AlMe2(OiPr) adsorbed on bare monoclinic HfO2(-111) (coverage 0.76 per nm², intact) was studied in rev-vdW-DF2//r2SCAN+rVV10 (remark: not checked against measurements; counts from the monomer, though the vapour can be largely dimers), where its energy of adsorption, negative when adsorption is favorable equals -2.98 eV.
Within optB88-vdW//rev-vdW-DF2, the CH3CHO/Ru(10-15) adsorption system (remark: the same calculation in rev-vdW-DF2 missed its lab check) is found to have an Ead (negative = bound) of -1.71 eV and a ΔE_form with CH4, H2O and H2 gases as the energy reference of 0.78 eV.
Within HSE06-D3//r2SCAN+rVV10, CoCp(CO)2 adsorbed on bare α-quartz SiO2(0001), closed by siloxane bridges (coverage 0.70 per nm², intact) (remark: not checked against measurements) is found to have an energy of adsorption, negative when adsorption is favorable of -0.60 eV.
Within ωB97M-V//r2SCAN+rVV10, SiH3(NMe2) adsorbed on hydroxylated bixbyite Y2O3(111), with 3.1 bridging OH per nm² (coverage 0.52 per nm², intact) (remark: not checked against measurements) is found to have an energy of adsorption, negative when adsorption is favorable of -1.56 eV.
CpH adsorbed on Rh(111) precovered with 7.9 CO per nm² (1.01 nm² cell) was studied in rev-vdW-DF2 (remark: this method missed its lab check on clean surfaces), where its Ead (negative = bound) equals -1.91 eV and its adsorption energy relative to that on the clean surface (positive = destabilized) equals 0.38 eV.
HCl adsorbed on the Al/Rh termination of RhAl(110) was studied in r2SCAN+rVV10//rev-vdW-DF2 (remark: the same calculation in rev-vdW-DF2 missed its lab check; some starts fell apart, so it may be short-lived), where its Ead (negative = bound) equals -0.26 eV.
Within RPBE-D3//r2SCAN+rVV10, HF adsorbed on Si(111) with monolayer OH termination of the top Si atoms (coverage 0.87 per nm², intact) (remark: not checked against measurements; an idealized termination) is found to have an energy of adsorption, negative when adsorption is favorable of -0.64 eV.
Within RPBE-D3//r2SCAN+rVV10, H2O2/α-Al2O3(0001) (clean surface) (coverage 0.73 per nm², intact) is found to have an energy of adsorption, negative when adsorption is favorable of -1.33 eV.
AlH3(N(CH3)3) on Ni(111) was studied in r2SCAN+rVV10//rev-vdW-DF2 (remark: the same calculation in rev-vdW-DF2 missed its lab check), where its Ead (negative = bound) equals -3.25 eV and its E_form using solid Al and CH4, NH3 and H2 gases as references equals -0.33 eV.
Mo((CH3)3CN)2(N(CH3)2)2 adsorbed on Mo(110) precovered with 4.6 O per nm² (1.75 nm² cell) was studied in optB88-vdW//rev-vdW-DF2 (remark: the same calculation in rev-vdW-DF2 missed its lab check on clean surfaces), where its Ead (negative = bound) equals -4.17 eV and its adsorption energy relative to that on the clean surface (positive = destabilized) equals 0.51 eV.
Within RPBE-D3//r2SCAN+rVV10, CF2 adsorbed on a clean amorphous InGaZnO4 surface (coverage 0.86 per nm², intact) (remark: not checked against measurements; one small patch, and a learned potential made the glass; at best metastable, as a reacted form is lower in r2SCAN+rVV10; a bond of the surface opens) is found to have an energy of adsorption, negative when adsorption is favorable of -2.54 eV.
HF adsorbed at the bare (110) facet of In0.5Ga0.5As (coverage 0.69 per nm², intact) was studied in RPA@PBEsol//r2SCAN+rVV10 (remark: not checked against measurements; the alloy is an ordered stand-in), where its energy of adsorption, negative when adsorption is favorable equals -0.40 eV.
Within optB88-vdW//rev-vdW-DF2, CH3Cl adsorbed on the Si/Ti termination of Ti5Si3(0001) (remark: the same calculation in rev-vdW-DF2 missed its lab check; the program warned about an electronic state; some starts fell apart, so it may be short-lived) is found to have an Ead (negative = bound) of -0.79 eV and a ΔE_form with CH4, HCl and H2 gases as the energy reference of 0.03 eV.
CF4 adsorbed on amorphous Si3N4 with 4.3 NH2 and 4.3 NH per nm² (coverage 0.86 per nm², intact) was studied in HSE06-D3//r2SCAN+rVV10 (remark: not checked against measurements; one small patch, and a learned potential made the glass; the surface is metastable, as it has a lower form), where its energy of adsorption, negative when adsorption is favorable equals -0.21 eV.
Within rev-vdW-DF2, Ti(OiPr)4 adsorbed on bare Cu(111) (coverage 0.67 per nm², intact) (remark: the same calculation in r2SCAN+rVV10 missed its lab check) is found to have an energy of adsorption, negative when adsorption is favorable of -1.36 eV.
CpH adsorbed on Ir(111) was studied in RPBE//rev-vdW-DF2 (remark: the same calculation in rev-vdW-DF2 missed its lab check), where its Ead (negative = bound) equals -0.99 eV and its formation energy (reference species: CH4(g), H2(g)) equals 5.51 eV.
Within ωB97M-V//r2SCAN+rVV10, AlMe2Cl adsorbed on bare Si0.5Ge0.5(100), with buckled dimers (p(2×2)) (coverage 0.82 per nm², intact) (remark: the same calculation in r2SCAN+rVV10 missed its lab check; one random arrangement of the alloy; counts from the monomer, though the vapour can be largely dimers; at best metastable, as a reacted form is lower in r2SCAN+rVV10) is found to have an energy of adsorption, negative when adsorption is favorable of -1.92 eV.
SiH3(NMe2) adsorbed on bare anatase TiO2(101) (coverage 0.86 per nm², intact) was studied in RPA@PBEsol//r2SCAN+rVV10 (remark: not checked against measurements), where its energy of adsorption, negative when adsorption is favorable equals -1.04 eV.
CH2CCH2 on Ni-terminated δ-Ni2Si(100), axes b < a < c was studied in optB88-vdW//rev-vdW-DF2 (remark: the same calculation in rev-vdW-DF2 missed its lab check), where its Ead (negative = bound) equals -1.63 eV and its formation energy (reference species: CH4(g), H2(g)) equals 3.02 eV.
MeOH adsorbed on bare RuAl(110) (coverage 1.00 per nm², intact) was studied in vdW-DF2 (remark: the same calculation in r2SCAN+rVV10 missed its lab check), where its energy of adsorption, negative when adsorption is favorable equals -0.53 eV.
Within r2SCAN+rVV10//rev-vdW-DF2, AlH3(N(CH3)3) adsorbed on Al-terminated θ-CuAl2(001) precovered with 2.2 dmap per nm² (1.83 nm² cell, dmap: 1-dimethylamino-2-propoxide) (remark: the same calculation in rev-vdW-DF2 missed its lab check on clean surfaces; the surface itself rearranges) is found to have an Ead (negative = bound) of -1.25 eV.
Within r2SCAN+rVV10, SiMe3(NHSiMe3) adsorbed on bare AlN(10-10) (coverage 0.59 per nm², intact) (remark: not checked against measurements; at best metastable, as a reacted form is lower in r2SCAN+rVV10) is found to have an energy of adsorption, negative when adsorption is favorable of -2.17 eV.